Computed values

compound  space group  case  theory  remark  lattice relaxation energy in charge state +3, starting from the relaxed structure of charge state +2 [eV]  Huang–Rhys S of the final charge state +3 after a vertical transition at the geometry of charge state +2  effective vibrational energy ħΩ of the charge +3 state along the +3/+2 configuration coordinate [meV]  lattice relaxation energy in charge state +2, starting from the relaxed structure of charge state +3 [eV]  Huang–Rhys S of the final charge state +2 after a vertical transition at the geometry of charge state +3  effective vibrational energy ħΩ of the charge +2 state along the +3/+2 configuration coordinate [meV]
monoclinic HfO2  P21/c  Ta_i, net spin 0 μB at charge +3 and 1 μB at charge +2  HSE06 hybrid DFT  the spin is unsure; a lower electronic state was found; such values missed their lab check  0.92  26  28  0.95  26  29